1. the reaction Al(CH3O)(CH3)2* → Al(CH3O)(CH3)* + CH3* on Al-terminated Al3Ta(110): harmonic transition-state theory on optB88-vdW//rev-vdW-DF2 (remark: the same calculation in rev-vdW-DF2 missed its lab check on barriers; only an estimate, as no saddle converged) log10 of the forward rate constant in s⁻¹ (200 °C) 12.2, log10 of the forward rate constant in s⁻¹ (300 °C) 12.4, log10 of the forward rate constant in s⁻¹ (400 °C) 12.5, log10 of the backward rate constant in s⁻¹ (300 °C, per site at unit coverages) 12.7, log10 of the reaction probability per collision from the gas (300 °C) 0.0
2. surface reaction Ta(CH3)3Cl2_ads + H_ads → Ta(CH3)3Cl_ads + HCl_ads on Si-terminated TaSi2(10-12): harmonic transition-state theory on optB88-vdW//rev-vdW-DF2 (remark: the same calculation in rev-vdW-DF2 missed its lab check on barriers) log10 of the forward rate constant in s⁻¹ (200 °C, per site at unit coverages) -0.5, log10 of the forward rate constant in s⁻¹ (300 °C, per site at unit coverages) 1.9, log10 of the forward rate constant in s⁻¹ (400 °C, per site at unit coverages) 3.7, log10 of the backward rate constant in s⁻¹ (300 °C, per site at unit coverages) 9.2
3. scission of SiHF3* into SiHF2* and F* on the (011) face of PtSi terminated by Si (axes b < a < c): harmonic transition-state theory on RPBE//rev-vdW-DF2 (remark: the reactant is unbound in this method, so this means little) log10 of the forward rate constant in s⁻¹ (200 °C) 0.3, log10 of the forward rate constant in s⁻¹ (300 °C) 2.2, log10 of the forward rate constant in s⁻¹ (400 °C) 3.6
4. Al(C2H5)3* + ScCl3* → Al(C2H5)3Cl* + ScCl2* on Al3Sc(111) (Al/Sc termination): harmonic transition-state theory on RPBE//rev-vdW-DF2 (remark: the saddle is only one stage's, and another may be higher; DFT didn't follow the whole path) log10 of the forward rate constant in s⁻¹ (200 °C, per site at unit coverages) -1.9, log10 of the forward rate constant in s⁻¹ (300 °C, per site at unit coverages) 0.4, log10 of the forward rate constant in s⁻¹ (400 °C, per site at unit coverages) 2.1, log10 of the backward rate constant in s⁻¹ (300 °C, per site at unit coverages) 7.6
5. SiH2F* dissociation to SiH2* + F* at the (110) surface of tungsten: harmonic transition-state theory on r²SCAN+rVV10//rev-vdW-DF2 (remark: the same calculation in rev-vdW-DF2 missed its lab check on barriers) log10 of the forward rate constant in s⁻¹ (200 °C) 4.3, log10 of the forward rate constant in s⁻¹ (300 °C) 5.8, log10 of the forward rate constant in s⁻¹ (400 °C) 6.9, log10 of the backward rate constant in s⁻¹ (300 °C, per site at unit coverages) 7.2
6. the reaction Ru(acac)2(CO)2* → Ru(CH3C(O)CC(CH3)O)(acac)(CO)2* + H* on Al-terminated RuAl(100) precovered with 1.9 acac per nm², 1.61 nm² cell, acac: acetylacetonate: harmonic transition-state theory on RPBE//rev-vdW-DF2 (remark: the barrier may be too high, as the path starts above the reactants' lowest state; may be too fast, as any rise to the separated fragments isn't counted; the reactant is unbound in this method, so this means little) log10 of the forward rate constant in s⁻¹ (200 °C) -1.9, log10 of the forward rate constant in s⁻¹ (300 °C) 0.5, log10 of the forward rate constant in s⁻¹ (400 °C) 2.3
7. surface reaction cyclo[CH(SiI)CHCHCHCH]* → cyclo[CH(Si)CHCHCHCH]* + I* on a δ-Ni2Si(100) surface terminated by Ni (axes chosen so that b < a < c): harmonic transition-state theory on RPBE//rev-vdW-DF2 log10 of the forward rate constant in s⁻¹ (200 °C) 10.9, log10 of the forward rate constant in s⁻¹ (300 °C) 11.1, log10 of the forward rate constant in s⁻¹ (400 °C) 11.3, log10 of the backward rate constant in s⁻¹ (300 °C, per site at unit coverages) 3.5
8. the reaction Ti(CH3CH(CH3)O)2* → Ti(CH3CH(CH3)O)* + CH3CH(CH3)O* on N/Ti-terminated TiN(100): harmonic transition-state theory on r²SCAN+rVV10//rev-vdW-DF2 (remark: the same calculation in rev-vdW-DF2 missed its lab check on barriers) log10 of the forward rate constant in s⁻¹ (200 °C) -10.4, log10 of the forward rate constant in s⁻¹ (300 °C) -6.3, log10 of the forward rate constant in s⁻¹ (400 °C) -3.5, log10 of the backward rate constant in s⁻¹ (300 °C, per site at unit coverages) 8.3
9. surface reaction MoH2_ads + H_ads → MoH_ads + H2_ads on Si-terminated Mo3Si(110): harmonic transition-state theory on optB88-vdW//rev-vdW-DF2 (remark: the same calculation in rev-vdW-DF2 missed its lab check on barriers) log10 of the forward rate constant in s⁻¹ (200 °C, per site at unit coverages) 11.8, log10 of the forward rate constant in s⁻¹ (300 °C, per site at unit coverages) 12.1, log10 of the forward rate constant in s⁻¹ (400 °C, per site at unit coverages) 12.3, log10 of the backward rate constant in s⁻¹ (300 °C, per site at unit coverages) 11.7
10. reaction Al(C2H5)3* → Al(C2H5)2* + C2H5* on Al-terminated θ-CuAl2(001) precovered with 1.1 dmap per nm², 1.83 nm² cell, dmap: 1-dimethylamino-2-propoxide: harmonic transition-state theory on rev-vdW-DF2 (remark: this method missed its lab check on clean surfaces' barriers; it may split as it lands; the saddle has no imaginary mode on a rigid slab; the saddle is mainly another motion than the bond's breaking; may be too fast, as any rise to the separated fragments isn't counted) log10 of the forward rate constant in s⁻¹ (200 °C) 9.5, log10 of the forward rate constant in s⁻¹ (300 °C) 9.9, log10 of the forward rate constant in s⁻¹ (400 °C) 10.2
11. reaction CNH* → NH* + C* on Si-terminated hexagonal MoSi2(10-11): harmonic transition-state theory on r²SCAN+rVV10//rev-vdW-DF2 (remark: the same calculation in rev-vdW-DF2 missed its lab check on barriers) log10 of the forward rate constant in s⁻¹ (200 °C) -2.4, log10 of the forward rate constant in s⁻¹ (300 °C) 0.4, log10 of the forward rate constant in s⁻¹ (400 °C) 2.3, log10 of the backward rate constant in s⁻¹ (300 °C, per site at unit coverages) -5.5
12. the reaction CH* → C* + H* on Co/Si-terminated CoSi2(110): harmonic transition-state theory on r²SCAN+rVV10//rev-vdW-DF2 (remark: the same calculation in rev-vdW-DF2 missed its lab check on barriers) log10 of the forward rate constant in s⁻¹ (200 °C) -5.4, log10 of the forward rate constant in s⁻¹ (300 °C) -2.1, log10 of the forward rate constant in s⁻¹ (400 °C) 0.2, log10 of the backward rate constant in s⁻¹ (300 °C, per site at unit coverages) 4.6
13. the reaction CHC* → C2* + H* on Al-terminated Al3Ti(110): harmonic transition-state theory on optB88-vdW//rev-vdW-DF2 (remark: the same calculation in rev-vdW-DF2 missed its lab check on barriers) log10 of the forward rate constant in s⁻¹ (200 °C) 3.0, log10 of the forward rate constant in s⁻¹ (300 °C) 4.9, log10 of the forward rate constant in s⁻¹ (400 °C) 6.2, log10 of the backward rate constant in s⁻¹ (300 °C, per site at unit coverages) 7.8
14. CH3C* dissociation to CH2C* + H* at the (111) surface of iridium: harmonic transition-state theory on RPBE//rev-vdW-DF2 log10 of the forward rate constant in s⁻¹ (200 °C) 2.2, log10 of the forward rate constant in s⁻¹ (300 °C) 4.1, log10 of the forward rate constant in s⁻¹ (400 °C) 5.4, log10 of the backward rate constant in s⁻¹ (300 °C, per site at unit coverages) 6.7
15. the reaction Mo(acac)3* + H* → Mo(acac)2* + Hacac* on Mo(110), Hacac: acetylacetone (enol), acac: acetylacetonate: harmonic transition-state theory on optB88-vdW//rev-vdW-DF2 (remark: the same calculation in rev-vdW-DF2 missed its lab check on barriers; the saddle is only one stage's, and another may be higher; a much lower path may exist; DFT didn't follow the whole path) log10 of the forward rate constant in s⁻¹ (200 °C, per site at unit coverages) -8.6, log10 of the forward rate constant in s⁻¹ (300 °C, per site at unit coverages) -4.5, log10 of the forward rate constant in s⁻¹ (400 °C, per site at unit coverages) -1.7, log10 of the backward rate constant in s⁻¹ (300 °C, per site at unit coverages) -0.3
16. OC(O)CC(O)CFO* dissociation to OC(O)CC(O)CO* + F* at the (111) surface of copper: harmonic transition-state theory on rev-vdW-DF2 (remark: this method missed its lab check on barriers; a lower path, on which other bonds change too, may exist) log10 of the forward rate constant in s⁻¹ (200 °C) 1.3, log10 of the forward rate constant in s⁻¹ (300 °C) 3.5, log10 of the forward rate constant in s⁻¹ (400 °C) 5.1, log10 of the backward rate constant in s⁻¹ (300 °C, per site at unit coverages) 6.8
17. N2* → 2 N* on Si-terminated IrSi(011) (b < a < c setting): harmonic transition-state theory on r²SCAN+rVV10//rev-vdW-DF2 (remark: the same calculation in rev-vdW-DF2 missed its lab check on barriers; a much lower path may exist) log10 of the forward rate constant in s⁻¹ (200 °C) -22.5, log10 of the forward rate constant in s⁻¹ (300 °C) -17.0, log10 of the forward rate constant in s⁻¹ (400 °C) -13.1, log10 of the backward rate constant in s⁻¹ (300 °C, per site at unit coverages) 1.0, log10 of the reaction probability per collision from the gas (300 °C) -28.9
18. decomposition of a surface-bound C6 chain to 2 CCC adsorbates on the (111) surface of rhodium, chain-C6: a chain of bare carbon atoms: harmonic transition-state theory on optB88-vdW//rev-vdW-DF2 (remark: the same calculation in rev-vdW-DF2 missed its lab check on barriers; the surface itself rearranges) log10 of the forward rate constant in s⁻¹ (200 °C) -5.0, log10 of the forward rate constant in s⁻¹ (300 °C) -2.1, log10 of the forward rate constant in s⁻¹ (400 °C) 0.0, log10 of the backward rate constant in s⁻¹ (300 °C, per site at unit coverages) 1.7
19. reaction Al(CH3CH(CH2)CH3)(CH2CHCH2)* → Al(CH3CH(CH2)CH3)* + CH2CHCH2* on Al/Ni-terminated NiAl(110): harmonic transition-state theory on optB88-vdW//rev-vdW-DF2 (remark: the same calculation in rev-vdW-DF2 missed its lab check on barriers; no saddle was found on the path) log10 of the forward rate constant in s⁻¹ (200 °C) 8.1, log10 of the forward rate constant in s⁻¹ (300 °C) 9.0, log10 of the forward rate constant in s⁻¹ (400 °C) 9.6, log10 of the backward rate constant in s⁻¹ (300 °C, per site at unit coverages) 10.5
20. dissociation of adsorbed CH3NC(CH3)NC into adsorbed CH2NC(CH3)NC and H on the Co/Si-terminated CoSi(100) surface: harmonic transition-state theory on RPBE//rev-vdW-DF2 log10 of the forward rate constant in s⁻¹ (200 °C) 5.0, log10 of the forward rate constant in s⁻¹ (300 °C) 6.2, log10 of the forward rate constant in s⁻¹ (400 °C) 7.1, log10 of the backward rate constant in s⁻¹ (300 °C, per site at unit coverages) 8.9
21. dissociation of adsorbed CH3CH into CH2CH* and H* on Si-terminated Mo5Si3(110): harmonic transition-state theory on optB88-vdW//rev-vdW-DF2 (remark: the same calculation in rev-vdW-DF2 missed its lab check on barriers) log10 of the forward rate constant in s⁻¹ (200 °C) 3.7, log10 of the forward rate constant in s⁻¹ (300 °C) 5.2, log10 of the forward rate constant in s⁻¹ (400 °C) 6.3, log10 of the backward rate constant in s⁻¹ (300 °C, per site at unit coverages) 4.0
22. decomposition of adsorbed Mo(HCl)(NH2)Cl2 to adsorbed Mo(NH2)Cl2 and HCl over the Mo/N-terminated (001) surface of β-Mo2N: harmonic transition-state theory on r²SCAN+rVV10//rev-vdW-DF2 (remark: the same calculation in rev-vdW-DF2 missed its lab check on barriers; the barrier may be far too high, as the path may not begin at the reactant's lowest pose; further bonds break past the saddle) log10 of the forward rate constant in s⁻¹ (200 °C) 5.4, log10 of the forward rate constant in s⁻¹ (300 °C) 6.7, log10 of the forward rate constant in s⁻¹ (400 °C) 7.6, log10 of the backward rate constant in s⁻¹ (300 °C, per site at unit coverages) 6.9
23. reaction Ir(EtCp)(cod)* → Ir(EtCp)* + cod* on Al/Ir-terminated IrAl(110), cod: 1,5-cyclooctadiene: harmonic transition-state theory on optB88-vdW//rev-vdW-DF2 (remark: the same calculation in rev-vdW-DF2 missed its lab check on barriers; the path may rise further; only an estimate, as no saddle converged) log10 of the forward rate constant in s⁻¹ (200 °C) -1.1, log10 of the forward rate constant in s⁻¹ (300 °C) 1.2, log10 of the forward rate constant in s⁻¹ (400 °C) 2.8, log10 of the backward rate constant in s⁻¹ (300 °C, per site at unit coverages) -12.3, log10 of the reaction probability per collision from the gas (300 °C) -7.0
24. scission of SiH2I2* into SiH2I* and I* on Si-terminated MnP-type RhSi(011) (cell axes ordered b < a < c): harmonic transition-state theory on r²SCAN+rVV10//rev-vdW-DF2 (remark: the same calculation in rev-vdW-DF2 missed its lab check on barriers; it probably has a faster way to split) log10 of the forward rate constant in s⁻¹ (200 °C) 6.8, log10 of the forward rate constant in s⁻¹ (300 °C) 7.9, log10 of the forward rate constant in s⁻¹ (400 °C) 8.6, log10 of the backward rate constant in s⁻¹ (300 °C, per site at unit coverages) -6.9, log10 of the reaction probability per collision from the gas (300 °C) -1.9